Task: estimate the DFT (r2SCAN) result for Sr2MgAl3 (space group #8).
Answer: mass density 2.888 g/cc, average nearest-neighbor distance 2.966 Å, cell parameter a 11.50 Å, lattice constant b 4.834 Å, c-axis lattice parameter 8.002 Å and interaxial angle β in the conventional cell 133.5 deg

Task: estimate the DFT (r2SCAN) result for RbLiTeI6 (space group P312).
Answer: mass density 3.927 g/cc, average nearest-neighbor distance 3.049 Å, cell parameter a 7.649 Å, c-axis lattice parameter 8.190 Å and mean distance d_avg of the 2 nearest atoms from the I site 2.974 Å

Q: What does DFT (r2SCAN) give for TaNi3 (space group #221)?
A: The mass density is 12.22 g/cc, the average nearest-neighbor distance is 2.579 Å, the cell parameter a is 3.647 Å and the mean distance d_avg of the 12 nearest atoms from the Ni site is 2.579 Å.

Q: What does DFT (r2SCAN) give for MgZnCd2S3Se (space group #8)?
A: The mass density is 4.239 g/cc, the average nearest-neighbor distance is 2.432 Å, the cell parameter a is 13.50 Å, the lattice constant b is 4.077 Å, the c-axis lattice parameter is 7.069 Å and the interaxial angle β in the conventional cell is 99.62 deg.

Q: What does DFT (r2SCAN) give for Au2Pd3In (space group #187)?
A: The mass density is 13.41 g/cc, the average nearest-neighbor distance is 2.807 Å, the cell parameter a is 2.900 Å, the c-axis lattice parameter is 14.08 Å and the mean distance d_avg of the 12 nearest atoms from the Pd site is 2.842 Å.

Q: What does DFT (r2SCAN) give for CdAlBiS (space group #160)?
A: The mass density is 5.513 g/cc, the average nearest-neighbor distance is 2.483 Å, the cell parameter a is 4.360 Å, the c-axis lattice parameter is 20.89 Å and the mean distance d_avg of the 4 nearest atoms from the Bi site is 2.733 Å.

Task: estimate the DFT (r2SCAN) result for VAgZn2 (space group #123).
Answer: mass density 8.308 g/cc, average nearest-neighbor distance 2.694 Å, cell parameter a 2.725 Å, c-axis lattice parameter 7.793 Å and mean distance d_avg of the 12 nearest atoms from the Zn site 2.736 Å

Q: What does DFT (r2SCAN) give for SnGe5Pb2 (space group Cmm2)?
A: The mass density is 6.479 g/cc, the average nearest-neighbor distance is 2.594 Å, the cell parameter a is 8.570 Å, the lattice constant b is 8.646 Å, the c-axis lattice parameter is 6.201 Å and the mean distance d_avg of the 4 nearest atoms from the Pb site is 2.746 Å.

Q: What does DFT (r2SCAN) give for ScZrRh2 (space group #225)?
A: The mass density is 8.251 g/cc, the average nearest-neighbor distance is 2.817 Å, the cell parameter a is 6.505 Å and the mean distance d_avg of the 8 nearest atoms from the Rh site is 2.817 Å.

Q: What does DFT (r2SCAN) give for MgCd2Se2Te (space group #44)?
A: The mass density is 4.910 g/cc, the average nearest-neighbor distance is 2.635 Å, the cell parameter a is 4.413 Å, the lattice constant b is 13.18 Å, the c-axis lattice parameter is 6.219 Å and the mean distance d_avg of the 4 nearest atoms from the Cd site is 2.709 Å.

Q: What does DFT (r2SCAN) give for K2Sn2Se5S (space group #1)?
A: The mass density is 3.910 g/cc, the average nearest-neighbor distance is 2.650 Å, the cell parameter a is 6.963 Å, the lattice constant b is 7.029 Å, the c-axis lattice parameter is 8.025 Å and the mean shortest distance from S to any other atom is 2.264 Å.

Task: estimate the DFT (r2SCAN) result for AuMg5 (space group #189).
Answer: mass density 4.439 g/cc, average nearest-neighbor distance 2.962 Å, cell parameter a 5.314 Å, c-axis lattice parameter 4.871 Å and mean distance d_avg of the 12 nearest atoms from the Mg site 3.046 Å